## MoNb2Si4Zr (R-3m)
PET-OMAD-S (machine-learned potential) results
shear modulus (Hill average): 30.41 GPa
Young's modulus (Hill average): 85.32 GPa
elastic constant C11: 194.9 GPa
elastic constant C12: 119.8 GPa
elastic constant C13: 136.2 GPa
elastic constant C33: 151.2 GPa

## Mn5Ni (Amm2)
MEAM (force field) results
shear modulus (Hill average): 43.88 GPa
Young's modulus (Hill average): 119.3 GPa
Poisson's ratio (Hill average): 0.360
longitudinal speed of sound in a polycrystal: 5.155 km/s
transverse speed of sound in a polycrystal: 2.412 km/s
elastic Debye temperature: 350.9 K

## Br2KTl (R-3m), on the lattice of KTlI2
PBEsol results
shear modulus (Hill average): 5.01 GPa
Young's modulus (Hill average): 11.95 GPa
elastic constant C11: 13.10 GPa
elastic constant C12: 3.06 GPa
elastic constant C13: 3.09 GPa

## kesterite Cu2MgSe4Sn
PET-OMAD-S (machine-learned potential) results
shear modulus (Hill average): 19.23 GPa
Young's modulus (Hill average): 51.94 GPa
elastic constant C11: 72.11 GPa
elastic constant C12: 49.75 GPa
elastic constant C13: 50.70 GPa
elastic constant C33: 73.62 GPa

## Cr3Ni (Pm-3n)
MEAM (force field) results
shear modulus (Hill average): 111.7 GPa
Young's modulus (Hill average): 281.9 GPa
elastic constant C11: 457.3 GPa
elastic constant C12: 67.25 GPa
elastic constant C44: 75.54 GPa
Poisson's ratio (Hill average): 0.262

## HgIn4Sb4Se (R3m)
PET-OMat-S (machine-learned potential) results
shear modulus (Hill average): 16.01 GPa
Young's modulus (Hill average): 42.32 GPa
elastic constant C11: 65.20 GPa
elastic constant C12: 28.77 GPa
elastic constant C13: 23.87 GPa
elastic constant C33: 71.54 GPa

## CsSb2TlZn2 (P-3m1)
MACE-MPA-0 (machine-learned potential) results
shear modulus (Hill average): 13.89 GPa
Young's modulus (Hill average): 35.38 GPa
elastic constant C11: 66.84 GPa
elastic constant C12: 29.93 GPa
elastic constant C13: 15.17 GPa
elastic constant C33: 22.63 GPa

## GeMg2O4 (Imma)
rigid-ion Morse (force field) results
shear modulus (Hill average): 79.15 GPa
Young's modulus (Hill average): 202.2 GPa
Poisson's ratio (Hill average): 0.277
longitudinal speed of sound in a polycrystal: 7.854 km/s
transverse speed of sound in a polycrystal: 4.359 km/s
elastic Debye temperature: 659.1 K
experiment: GeMg2O4 (olivine structure, Pnma): longitudinal speed of sound 7.4 km/s (polycrystal, bulk density 4.028 g/cm3), transverse speed of sound 4.16 km/s (polycrystal, bulk density 4.038 g/cm3); GeMg2O4 (spinel, Fd-3m): shear modulus 110 GPa (single crystal, 298 K)

## Ag2CdGeSe3Te (Cm)
MACE-MPA-0+D3(BJ) (machine-learned potential) results
shear modulus (Hill average): 9.47 GPa
Young's modulus (Hill average): 26.44 GPa
Poisson's ratio (Hill average): 0.396
longitudinal speed of sound in a polycrystal: 3.077 km/s
transverse speed of sound in a polycrystal: 1.279 km/s
elastic Debye temperature: 142.8 K

## ordered Cd0.25Zn0.75S0.75Se0.25 (Cm)
PET-OMAD-S+D3(BJ) (machine-learned potential) results
shear modulus (Hill average): 26.18 GPa
Young's modulus (Hill average): 70.13 GPa
Poisson's ratio (Hill average): 0.340
longitudinal speed of sound in a polycrystal: 4.712 km/s
transverse speed of sound in a polycrystal: 2.322 km/s
elastic Debye temperature: 282.8 K

## ordered HfSn0.5Ge0.5O4 (Pmmn)
SevenNet-0 (machine-learned potential) results
shear modulus (Hill average): 89.59 GPa
Young's modulus (Hill average): 231.5 GPa
highest zone-centre vibration of the computed cell: 778.5 cm⁻¹
energy relative to the Immm order: 25.14 meV/atom
Poisson's ratio (Hill average): 0.292
longitudinal speed of sound in a polycrystal: 6.247 km/s

## Cu6S5Se (C222)
PET-OMat-S (machine-learned potential) results
shear modulus (Hill average): 14.60 GPa
Young's modulus (Hill average): 41.40 GPa
Poisson's ratio (Hill average): 0.417
longitudinal speed of sound in a polycrystal: 4.660 km/s
transverse speed of sound in a polycrystal: 1.754 km/s
elastic Debye temperature: 225.7 K